First-principles data

| compound | case | functional | remark | thermochemical threshold energy at 0 K [eV] |
|---|---|---|---|---|
| gas-phase dissociative ionization e⁻ + AlMe2(PH3) → AlMe2 + PH3⁺ + 2 e⁻ | - | CCSD(T)//ωB97X-D3(BJ) | not checked against measurements | 10.21 |
| the gas-phase dissociative electron attachment e⁻ + CF3OCF=CF2 → CF3OCFCF + F⁻ | parent molecule: perfluoro(methyl vinyl ether) | B2GP-PLYP-D3(BJ)//ωB97X-D3(BJ) | not checked against measurements | 2.05 |
| gas-phase dissociative ionization e⁻ + SiF3(dmae) → SiF3⁺ + dmae + 2 e⁻ | dmae: 2-dimethylaminoethoxo | ωB97M-V//ωB97X-D3(BJ) | not checked against measurements | 14.65 |
| gas-phase negative ion formation via e⁻ + GeCl2(C2H4) → GeCl(C2H4) + Cl⁻ | - | B2GP-PLYP-D3(BJ)//ωB97X-D3(BJ) | not checked against measurements | 0.14 |
| the gas-phase dissociative ionization e⁻ + AlCl(NiPr2) → AlCl + NiPr2⁺ (rearranged) + 2 e⁻ | - | PBE0-D3(BJ)//ωB97X-D3(BJ) | not checked against measurements | 7.03 |
| gas-phase dissociative electron attachment e⁻ + Cu(NMe2) → Cu⁻ + NMe2 | - | CCSD(T)//ωB97X-D3(BJ) | not checked against measurements | 0.86 |
| the gas-phase dissociative ionization e⁻ + TeO2Br2 → TeOBr2⁺ + O + 2 e⁻ | - | PBE0-D3(BJ)//ωB97X-D3(BJ) | not checked against measurements | 11.81 |
| the gas-phase ion-pair formation e⁻ + YCl3(AsH3) → YCl3⁻ + AsH3⁺ + e⁻ | - | r2SCAN-D4//ωB97X-D3(BJ) | not checked against measurements | 8.84 |
| dissociative electron attachment to gas-phase MoH2F4 yielding MoHF4⁻ + H | - | PBE0-D3(BJ)//ωB97X-D3(BJ) | not checked against measurements | -1.59 |
| gas-phase dissociative electron attachment e⁻ + Al(NEt2) → Al + NEt2⁻ | - | r2SCAN-D4//ωB97X-D3(BJ) | not checked against measurements | 2.88 |
| the gas-phase dissociative electron attachment e⁻ + SiF2(OtBu) → SiF2 + OtBu⁻ | - | r2SCAN-D4//ωB97X-D3(BJ) | not checked against measurements | 1.39 |
| gas-phase dissociative ionization e⁻ + Ta(allyl)Cl4 → TaCl4⁺ + allyl + 2 e⁻ | - | r2SCAN-D4//ωB97X-D3(BJ) | not checked against measurements | 8.76 |